Relaxed structures from a DFT study of interstitial Li at the Si core of the Frank partial of vacancy type in SiC (P63mc)

They can include metastable forms and reference structures, such as a clean host or a free molecule. Learned potentials proposed many of the starting structures, and made any amorphous part.

The defect in the dipole's cell (C360LiSi360, charge -3, net moment 2 μB), relaxed in r2SCAN:
721
Lattice="15.9459 -19.0004 0.0069 16.0182 19.0004 0.1043 0 0 12.3107" pbc="T T T"
Si 21.266 -10.884 0.049
C 15.939 -9.072 0.034
Si 14.181 -8.365 0.028
Si 19.475 -8.433 0.049
C 14.197 -6.487 0.048
C 21.255 -8.997 0.055
Si 24.801 -8.035 0.072
C 19.481 -6.548 0.065
C 24.803 -6.168 0.072
Si 15.983 -5.928 0.061
Si 21.237 -5.861 0.07
C 16.028 -4.059 0.088
C 21.249 -4.002 0.081
C 10.711 -3.71 0.062
Si 17.793 -3.434 0.088
Si 12.549 -3.336 0.091
Si 22.988 -3.305 0.077
C 17.863 -1.565 0.108
C 23.143 -1.425 0.08
Si 16.13 -0.932 0.126
Si 21.345 -0.894 0.096
C 16.109 0.931 0.143
C 21.235 0.918 0.113
Si 19.53 1.541 0.118
C 8.989 2.864 0.118
C 14.29 3.412 0.142
C 19.49 3.417 0.111
Si 10.732 3.745 0.145
Si 21.264 3.956 0.101
Si 16.034 4.054 0.125
C 10.69 5.606 0.111
Si 7.118 5.745 0.069
C 21.282 5.834 0.093
C 16.012 5.93 0.107
Si 12.46 6.376 0.111
Si 17.778 6.564 0.099
C 7.13 7.655 0.068
C 12.471 8.255 0.095
C 17.771 8.46 0.087
Si 10.663 8.686 0.089
Si 15.997 9.077 0.089
C 10.666 10.567 0.075
C 12.69 -1.511 0.164
Si 10.981 -0.87 0.218
Si 14.382 1.55 0.176
C 11.039 0.919 0.276
Si 9.219 1.02 0.387
Si 6.347 0.232 1.227
C 8.002 -3.323 1.41
Si 4.459 -2.305 1.434
C 4.497 -0.36 1.368
C 16.793 -16.753 1.496
C 18.624 -14.199 1.533
C 13.244 -14.034 1.526
Si 15.037 -13.489 1.531
C 9.736 -11.1 1.533
Si 13.291 -10.823 1.548
C 7.949 -8.393 1.512
Si 11.516 -8.15 1.546
C 6.169 -5.681 1.486
Si 7.972 -5.229 1.469
C 2.635 -2.905 1.463
Si 0.795 0.325 1.459
C 6.354 2.287 1.487
Si 2.667 2.877 1.487
Si 20.408 -13.519 1.556
C 15.048 -11.567 1.553
C 20.405 -11.587 1.58
Si 18.61 -10.997 1.568
C 18.601 -9.096 1.583
C 13.27 -8.928 1.561
C 23.927 -8.746 1.609
Si 16.832 -8.456 1.579
Si 22.12 -8.303 1.598
C 16.844 -6.567 1.598
C 22.119 -6.439 1.608
C 11.522 -6.266 1.559
Si 18.61 -5.934 1.605
Si 13.34 -5.832 1.588
Si 23.867 -5.704 1.61
C 18.642 -4.066 1.623
C 13.398 -3.983 1.626
C 23.841 -3.892 1.614
Si 15.182 -3.416 1.631
Si 20.394 -3.399 1.62
Si 9.819 -3.013 1.604
Si 25.48 -2.944 1.609
C 29.115 -2.931 1.608
C 20.477 -1.548 1.632
Si 24.21 -1.055 1.608
Si 18.726 -0.931 1.645
C 30.911 -0.306 1.59
C 25.301 0.462 1.61
Si 27.188 0.53 1.601
C 27.382 2.524 1.616
Si 29.192 3.026 1.614
Si 8.036 3.306 1.633
C 22.103 3.342 1.639
Si 23.889 3.771 1.625
C 8.032 5.219 1.619
C 23.941 5.636 1.626
C 18.644 5.927 1.639
Si 25.759 5.994 1.629
Si 9.778 6.098 1.643
Si 15.13 6.536 1.645
Si 20.427 6.489 1.632
C 9.8 7.984 1.63
Si 7.984 8.376 1.61
C 15.125 8.423 1.631
C 20.422 8.38 1.623
Si 23.998 8.711 1.624
Si 13.332 8.945 1.631
Si 18.663 9.069 1.623
C 13.321 10.844 1.617
C 18.646 10.971 1.612
Si 11.512 11.309 1.613
Si 22.206 11.407 1.61
Si 16.864 11.632 1.613
C 11.497 13.223 1.607
C 16.847 13.553 1.601
Si 13.22 14.098 1.605
Si 18.644 14.173 1.59
Si 14.978 16.76 1.59
C 15.272 -1.553 1.666
Si 13.548 -0.914 1.7
C 13.559 0.928 1.727
C 18.669 0.928 1.659
Si 22.212 1.463 1.651
Si 16.949 1.56 1.676
C 11.677 3.322 1.694
C 16.892 3.439 1.664
Si 13.409 3.99 1.679
Si 18.649 4.045 1.65
C 13.372 5.843 1.652
C 9.954 -1.181 1.787
Si 11.823 1.507 1.788
C 8.766 -0.073 2.034
C 7.29 -0.566 2.601
Si 7.184 -2.513 2.903
Si 3.575 0.3 2.939
C 14.056 -16.689 3.044
Si 15.884 -16.101 3.04
C 8.836 -5.955 3.026
Si 5.318 -4.95 3.018
C 5.352 -3.007 2.982
C 1.728 -0.325 2.985
C 3.593 2.235 3.016
Si 5.409 2.902 3.035
C 15.922 -14.171 3.066
Si 17.719 -13.559 3.075
Si 12.389 -13.299 3.067
C 17.722 -11.636 3.101
C 12.392 -11.38 3.084
Si 15.947 -10.969 3.096
Si 21.266 -10.884 3.127
Si 10.641 -10.575 3.075
C 15.939 -9.072 3.112
C 21.255 -8.996 3.133
C 10.605 -8.679 3.08
Si 14.181 -8.365 3.105
Si 19.475 -8.434 3.127
Si 24.8 -8.034 3.15
Si 8.85 -7.856 3.05
C 14.197 -6.487 3.125
C 19.48 -6.548 3.142
Si 15.983 -5.928 3.139
Si 21.235 -5.862 3.146
Si 10.662 -5.574 3.097
C 10.711 -3.71 3.139
Si 22.982 -3.311 3.146
C 26.487 -3.319 3.149
Si 28.164 -2.315 3.145
C 23.131 -1.432 3.139
C 28.098 -0.261 3.137
Si 29.979 0.356 3.132
Si 24.437 1.251 3.141
C 5.386 4.872 3.087
Si 7.118 5.745 3.146
C 7.13 7.655 3.146
Si 19.544 11.581 3.148
C 14.153 13.494 3.143
C 19.534 13.502 3.132
Si 15.936 14.19 3.138
C 15.913 16.116 3.126
Si 17.739 16.752 3.107
C 24.802 -6.165 3.151
Si 26.52 -5.247 3.15
C 16.029 -4.059 3.165
C 21.246 -4.004 3.157
Si 17.794 -3.434 3.165
Si 12.549 -3.336 3.169
C 17.865 -1.565 3.185
C 12.69 -1.511 3.242
Si 16.13 -0.932 3.204
Si 21.335 -0.894 3.168
C 16.109 0.931 3.221
C 21.236 0.918 3.189
Si 19.529 1.541 3.196
C 8.989 2.864 3.196
C 24.72 3.093 3.163
Si 26.545 3.321 3.152
C 14.29 3.412 3.22
C 19.49 3.417 3.189
Si 10.732 3.745 3.223
Si 21.264 3.955 3.178
Si 16.034 4.055 3.203
C 26.614 5.252 3.166
C 10.69 5.606 3.189
C 21.282 5.834 3.172
C 16.011 5.93 3.185
Si 23.083 6.31 3.165
Si 12.46 6.377 3.188
Si 17.778 6.564 3.177
C 23.081 8.195 3.163
C 12.47 8.256 3.173
C 17.771 8.46 3.165
Si 10.662 8.687 3.167
Si 21.327 8.943 3.16
Si 15.997 9.076 3.167
C 10.666 10.569 3.153
C 21.308 10.838 3.151
C 15.978 10.98 3.154
Si 14.179 11.556 3.153
Si 10.981 -0.87 3.296
Si 14.382 1.55 3.253
C 11.039 0.919 3.353
Si 9.219 1.02 3.465
Si 6.347 0.232 4.304
C 4.497 -0.361 4.446
Si 7.972 -5.229 4.547
C 8.002 -3.323 4.487
C 2.635 -2.905 4.541
Si 4.459 -2.305 4.512
Si 0.795 0.325 4.538
C 16.792 -16.753 4.573
C 18.624 -14.199 4.61
C 13.245 -14.032 4.604
Si 15.038 -13.488 4.609
Si 20.408 -13.518 4.634
C 15.049 -11.566 4.631
C 9.737 -11.101 4.611
Si 18.61 -10.997 4.646
Si 13.291 -10.822 4.626
C 13.27 -8.928 4.638
C 7.949 -8.393 4.59
Si 11.516 -8.149 4.624
C 11.522 -6.266 4.637
C 6.169 -5.681 4.564
Si 27.215 0.575 4.645
C 6.354 2.287 4.564
Si 2.667 2.877 4.564
C 20.405 -11.587 4.658
C 18.601 -9.096 4.661
C 23.927 -8.744 4.687
Si 16.832 -8.455 4.656
Si 22.12 -8.302 4.676
C 16.844 -6.567 4.675
C 22.118 -6.437 4.685
Si 18.61 -5.934 4.683
Si 13.34 -5.832 4.666
Si 23.864 -5.703 4.687
C 18.643 -4.065 4.701
C 13.398 -3.983 4.704
C 23.833 -3.886 4.691
Si 15.183 -3.416 4.709
Si 20.394 -3.399 4.699
Si 9.819 -3.013 4.682
Si 25.463 -2.952 4.669
C 29.125 -2.939 4.677
C 15.273 -1.553 4.744
C 20.479 -1.547 4.71
Si 24.149 -1.037 4.662
Si 18.726 -0.931 4.723
C 30.907 -0.307 4.669
C 25.308 0.452 4.705
C 18.668 0.928 4.736
Si 22.21 1.458 4.73
C 27.385 2.535 4.69
Si 29.199 3.031 4.69
Si 8.035 3.306 4.711
C 22.106 3.338 4.716
C 16.892 3.439 4.741
Si 23.89 3.776 4.701
Si 18.649 4.046 4.728
C 8.032 5.219 4.697
C 23.941 5.638 4.703
C 13.372 5.843 4.73
C 18.644 5.927 4.716
Si 25.759 5.994 4.707
Si 9.778 6.099 4.721
Si 15.129 6.536 4.722
Si 20.427 6.488 4.71
C 9.8 7.984 4.707
Si 7.984 8.377 4.688
C 15.125 8.424 4.708
C 20.422 8.38 4.701
Si 23.997 8.711 4.702
Si 13.332 8.946 4.708
Si 18.663 9.069 4.701
C 13.32 10.847 4.695
C 18.646 10.971 4.69
Si 11.511 11.311 4.691
Si 22.206 11.407 4.688
Si 16.864 11.632 4.691
C 11.495 13.23 4.686
C 16.847 13.553 4.679
Si 13.225 14.09 4.68
Si 18.644 14.173 4.668
Si 14.986 16.759 4.665
Si 13.549 -0.914 4.777
C 13.559 0.928 4.805
Si 16.948 1.56 4.754
C 11.677 3.323 4.772
Si 13.409 3.99 4.756
C 9.954 -1.181 4.864
Si 11.823 1.507 4.866
C 8.766 -0.073 5.112
C 7.289 -0.566 5.678
Si 7.184 -2.513 5.981
Si 3.575 0.3 6.016
C 14.052 -16.691 6.123
Si 15.884 -16.103 6.119
C 15.921 -14.171 6.144
Si 12.39 -13.298 6.146
Si 8.85 -7.856 6.128
C 8.836 -5.955 6.104
Si 5.318 -4.95 6.096
C 5.352 -3.007 6.059
C 1.728 -0.325 6.062
C 3.593 2.235 6.094
Si 5.409 2.902 6.113
Si 17.719 -13.56 6.153
C 17.721 -11.636 6.179
C 12.392 -11.38 6.161
Si 15.947 -10.969 6.174
Si 21.266 -10.884 6.204
Si 10.641 -10.575 6.152
C 15.939 -9.072 6.19
C 21.255 -8.995 6.21
C 10.605 -8.679 6.158
Si 14.181 -8.365 6.183
Si 19.475 -8.433 6.205
Si 24.8 -8.031 6.227
C 14.197 -6.487 6.203
C 19.481 -6.547 6.22
C 24.801 -6.16 6.228
Si 15.983 -5.928 6.217
Si 21.236 -5.86 6.225
Si 10.662 -5.574 6.175
Si 26.518 -5.24 6.23
C 16.029 -4.059 6.243
C 21.247 -4.001 6.236
C 10.711 -3.71 6.217
Si 17.794 -3.434 6.243
Si 12.55 -3.336 6.246
Si 22.982 -3.303 6.233
C 26.485 -3.291 6.23
Si 28.214 -2.354 6.224
C 23.135 -1.42 6.236
Li 26.059 -0.96 6.23
C 28.082 -0.263 6.223
Si 29.977 0.354 6.214
Si 24.417 1.274 6.226
C 24.721 3.105 6.239
Si 26.546 3.321 6.237
C 5.386 4.872 6.165
C 26.616 5.252 6.245
Si 7.118 5.745 6.224
C 21.283 5.832 6.249
Si 23.083 6.31 6.243
C 7.13 7.655 6.224
C 23.081 8.194 6.24
C 17.771 8.46 6.242
Si 10.662 8.687 6.244
Si 21.327 8.943 6.238
Si 15.997 9.077 6.244
C 10.665 10.57 6.23
C 21.308 10.838 6.228
C 15.978 10.98 6.232
Si 14.179 11.556 6.232
Si 19.544 11.581 6.226
C 14.153 13.495 6.223
C 19.534 13.502 6.21
Si 15.937 14.19 6.217
C 15.913 16.117 6.205
Si 17.74 16.752 6.185
C 17.866 -1.565 6.263
C 12.69 -1.511 6.319
Si 16.131 -0.932 6.282
Si 21.332 -0.893 6.251
C 16.109 0.931 6.299
C 21.232 0.919 6.267
Si 19.528 1.541 6.273
Si 14.382 1.55 6.331
C 8.989 2.864 6.274
C 14.29 3.412 6.298
C 19.491 3.417 6.266
Si 10.732 3.745 6.301
Si 21.266 3.954 6.256
Si 16.034 4.055 6.28
C 10.69 5.606 6.267
C 16.011 5.931 6.263
Si 12.459 6.377 6.266
Si 17.778 6.564 6.254
C 12.47 8.257 6.251
Si 10.981 -0.87 6.373
C 11.039 0.919 6.431
Si 9.219 1.02 6.543
Si 6.348 0.232 7.382
C 4.497 -0.36 7.523
C 6.169 -5.681 7.641
Si 7.972 -5.229 7.625
C 8.002 -3.323 7.565
C 2.635 -2.905 7.619
Si 4.46 -2.305 7.59
Si 0.795 0.325 7.615
C 6.354 2.287 7.642
Si 2.667 2.877 7.642
C 16.792 -16.753 7.651
C 18.624 -14.199 7.688
C 13.245 -14.032 7.682
Si 15.038 -13.487 7.687
Si 20.408 -13.518 7.711
C 15.049 -11.566 7.708
C 20.405 -11.587 7.735
C 9.737 -11.101 7.689
Si 18.61 -10.997 7.724
Si 13.291 -10.822 7.704
C 18.601 -9.096 7.738
C 13.27 -8.928 7.716
Si 16.832 -8.455 7.734
C 7.949 -8.393 7.667
Si 11.516 -8.149 7.702
C 11.522 -6.266 7.714
Si 13.34 -5.832 7.744
C 30.908 -0.306 7.748
C 25.309 0.452 7.75
Si 18.644 14.173 7.746
Si 14.986 16.759 7.749
C 23.927 -8.744 7.763
Si 22.12 -8.302 7.754
C 16.844 -6.567 7.753
C 22.118 -6.436 7.763
Si 18.611 -5.934 7.761
Si 23.864 -5.703 7.768
C 18.643 -4.065 7.779
C 13.398 -3.983 7.781
C 23.833 -3.886 7.772
Si 15.183 -3.416 7.787
Si 20.394 -3.399 7.779
Si 9.819 -3.013 7.759
Si 25.463 -2.952 7.793
C 29.125 -2.939 7.77
C 15.273 -1.553 7.822
C 20.479 -1.547 7.793
Si 24.15 -1.038 7.805
Si 18.727 -0.931 7.802
Si 27.216 0.575 7.807
C 18.669 0.928 7.815
Si 22.212 1.458 7.807
Si 16.949 1.56 7.832
C 27.385 2.535 7.777
Si 29.199 3.031 7.773
Si 8.036 3.306 7.788
C 11.677 3.322 7.85
C 22.106 3.337 7.795
C 16.892 3.439 7.819
Si 23.89 3.776 7.782
Si 13.409 3.99 7.834
Si 18.649 4.046 7.806
C 8.032 5.219 7.774
C 23.941 5.639 7.782
C 13.372 5.843 7.808
C 18.644 5.927 7.794
Si 25.759 5.994 7.786
Si 9.778 6.099 7.799
Si 15.129 6.536 7.8
Si 20.427 6.488 7.787
C 9.8 7.984 7.785
Si 7.984 8.377 7.765
C 15.125 8.424 7.786
C 20.422 8.38 7.778
Si 23.998 8.711 7.78
Si 13.332 8.946 7.786
Si 18.663 9.069 7.779
C 13.32 10.847 7.773
C 18.646 10.971 7.768
Si 11.511 11.311 7.767
Si 22.206 11.407 7.765
Si 16.864 11.632 7.768
C 11.495 13.23 7.761
C 16.847 13.553 7.757
Si 13.225 14.09 7.764
C 9.954 -1.181 7.942
Si 13.549 -0.914 7.855
C 13.559 0.928 7.882
Si 11.823 1.507 7.944
C 8.766 -0.073 8.19
C 7.29 -0.566 8.756
C 5.352 -3.007 9.137
Si 7.184 -2.513 9.059
C 1.728 -0.325 9.14
Si 3.575 0.3 9.094
C 14.056 -16.689 9.201
Si 15.884 -16.101 9.198
C 15.922 -14.171 9.222
Si 17.719 -13.559 9.231
Si 12.389 -13.299 9.225
C 12.392 -11.38 9.239
Si 10.641 -10.575 9.23
C 10.605 -8.679 9.235
Si 8.85 -7.856 9.206
C 8.836 -5.955 9.182
Si 5.318 -4.95 9.174
C 3.593 2.235 9.171
Si 5.409 2.902 9.19
C 5.386 4.872 9.242
C 17.722 -11.636 9.257
Si 15.947 -10.969 9.252
Si 21.266 -10.884 9.282
C 15.939 -9.072 9.267
C 21.255 -8.996 9.288
Si 14.181 -8.365 9.261
Si 19.475 -8.434 9.282
Si 24.801 -8.033 9.305
C 14.197 -6.487 9.281
C 19.48 -6.548 9.298
C 24.802 -6.165 9.305
Si 15.983 -5.928 9.294
Si 21.235 -5.862 9.304
Si 10.662 -5.574 9.252
Si 26.52 -5.247 9.31
C 16.029 -4.059 9.321
C 21.246 -4.003 9.316
C 10.711 -3.71 9.295
Si 17.794 -3.434 9.321
Si 12.549 -3.336 9.324
Si 22.982 -3.311 9.319
C 26.488 -3.319 9.311
Si 28.164 -2.315 9.305
C 17.865 -1.565 9.341
C 23.132 -1.431 9.333
Si 21.335 -0.894 9.335
C 28.099 -0.261 9.308
Si 29.979 0.356 9.296
C 21.237 0.918 9.346
Si 24.439 1.251 9.308
C 24.721 3.094 9.314
Si 26.545 3.321 9.322
C 19.491 3.417 9.344
Si 21.265 3.955 9.334
C 26.614 5.253 9.324
C 10.69 5.606 9.344
Si 7.118 5.745 9.302
C 21.282 5.833 9.326
C 16.011 5.93 9.34
Si 23.083 6.31 9.321
Si 12.46 6.377 9.344
Si 17.778 6.564 9.332
C 7.13 7.655 9.301
C 23.081 8.195 9.318
C 12.47 8.256 9.328
C 17.771 8.46 9.32
Si 10.662 8.687 9.322
Si 21.327 8.943 9.316
Si 15.997 9.076 9.322
C 10.666 10.569 9.307
C 21.308 10.838 9.306
C 15.978 10.98 9.31
Si 14.179 11.556 9.311
Si 19.544 11.581 9.304
C 14.153 13.494 9.302
C 19.534 13.502 9.288
Si 15.936 14.19 9.295
C 15.913 16.116 9.285
Si 17.739 16.752 9.264
C 12.69 -1.511 9.397
Si 16.13 -0.932 9.359
C 16.109 0.931 9.376
Si 19.53 1.541 9.352
Si 14.382 1.55 9.409
C 8.989 2.864 9.351
C 14.29 3.412 9.375
Si 10.732 3.745 9.378
Si 16.034 4.055 9.358
Si 10.981 -0.87 9.451
C 11.039 0.919 9.509
Si 9.218 1.02 9.62
Si 6.347 0.232 10.459
C 8.002 -3.323 10.643
C 4.497 -0.361 10.601
C 16.793 -16.753 10.729
C 7.949 -8.393 10.745
C 6.169 -5.681 10.719
Si 7.972 -5.229 10.702
C 2.635 -2.905 10.697
Si 4.459 -2.305 10.668
Si 0.795 0.325 10.694
C 6.354 2.287 10.72
Si 2.667 2.877 10.72
C 18.624 -14.199 10.766
C 13.244 -14.034 10.759
Si 15.037 -13.489 10.765
Si 20.408 -13.519 10.789
C 15.049 -11.567 10.786
C 20.405 -11.587 10.813
C 9.736 -11.1 10.766
Si 18.61 -10.997 10.801
Si 13.291 -10.823 10.781
C 18.601 -9.096 10.816
C 13.27 -8.928 10.794
C 23.928 -8.746 10.841
Si 16.832 -8.456 10.812
Si 22.12 -8.303 10.832
Si 11.516 -8.149 10.779
C 16.844 -6.567 10.831
C 22.119 -6.439 10.841
C 11.522 -6.266 10.792
Si 18.61 -5.934 10.839
Si 13.34 -5.832 10.821
Si 23.867 -5.704 10.846
Si 9.819 -3.013 10.837
C 29.115 -2.931 10.84
C 30.912 -0.306 10.826
C 25.302 0.462 10.842
Si 27.189 0.53 10.85
Si 29.192 3.026 10.85
Si 7.984 8.376 10.843
C 18.646 10.971 10.845
Si 11.512 11.309 10.846
Si 22.206 11.407 10.843
Si 16.864 11.632 10.846
C 11.497 13.223 10.84
C 16.847 13.553 10.835
Si 13.22 14.098 10.839
Si 18.644 14.173 10.824
Si 14.978 16.76 10.824
C 18.642 -4.065 10.857
C 13.398 -3.983 10.859
C 23.841 -3.892 10.85
Si 15.182 -3.416 10.864
Si 20.394 -3.399 10.857
Si 25.48 -2.944 10.853
C 15.272 -1.553 10.899
C 20.477 -1.548 10.871
Si 24.211 -1.055 10.86
Si 13.549 -0.914 10.932
Si 18.727 -0.931 10.88
C 18.669 0.928 10.892
Si 22.213 1.463 10.888
Si 16.949 1.56 10.909
C 27.382 2.524 10.851
Si 8.035 3.306 10.866
C 11.677 3.322 10.927
C 22.103 3.341 10.872
C 16.892 3.439 10.896
Si 23.889 3.772 10.858
Si 13.409 3.99 10.912
Si 18.649 4.045 10.883
C 8.032 5.219 10.852
C 23.941 5.636 10.858
C 13.372 5.843 10.885
C 18.644 5.927 10.871
Si 25.759 5.994 10.864
Si 9.778 6.098 10.876
Si 15.13 6.536 10.878
Si 20.427 6.488 10.864
C 9.8 7.984 10.862
C 15.125 8.423 10.864
C 20.422 8.38 10.856
Si 23.998 8.711 10.858
Si 13.332 8.945 10.864
Si 18.663 9.069 10.856
C 13.321 10.844 10.851
C 9.954 -1.181 11.02
C 13.559 0.928 10.96
Si 11.823 1.507 11.021
C 8.766 -0.073 11.267
C 7.289 -0.566 11.833
Si 7.184 -2.513 12.136
C 5.352 -3.007 12.215
C 1.729 -0.325 12.218
Si 3.575 0.3 12.172
C 3.593 2.235 12.249
C 14.054 -16.691 12.278
Si 15.882 -16.103 12.274
C 15.921 -14.171 12.299
Si 17.719 -13.559 12.308
Si 12.388 -13.3 12.301
C 17.721 -11.636 12.334
C 12.392 -11.381 12.317
Si 15.946 -10.969 12.329
Si 10.641 -10.575 12.308
C 10.605 -8.679 12.313
Si 8.85 -7.856 12.283
C 8.836 -5.955 12.259
Si 10.662 -5.574 12.33
Si 5.319 -4.95 12.252
Si 5.409 2.902 12.268
C 5.386 4.872 12.32
Si 17.738 16.752 12.341
Si 26.52 -5.246 12.386
C 26.49 -3.324 12.385
Si 28.162 -2.316 12.38
C 28.09 -0.269 12.378
Si 29.972 0.353 12.37
Si 24.437 1.256 12.38
C 24.719 3.098 12.394
Si 26.546 3.316 12.392
C 26.614 5.251 12.4
Si 23.083 6.309 12.398
C 23.081 8.194 12.396
Si 21.327 8.942 12.393
C 21.308 10.838 12.384
C 15.978 10.98 12.388
Si 14.179 11.557 12.387
Si 19.544 11.581 12.381
C 14.152 13.497 12.378
C 19.534 13.502 12.365
Si 15.935 14.191 12.372
C 15.911 16.117 12.361
